- tetragonal TiSnO4 (space group P-421m, No. 113): r²SCAN+U V/N 11.3 Å³/atom